Simulation summary

formula, space group, functional, electronic density of states near the Fermi level (within about 0.2 eV) [states/eV per atom]
monoclinic ordered CoSi0.25Ge0.75, Pm, PBEsol, 0.775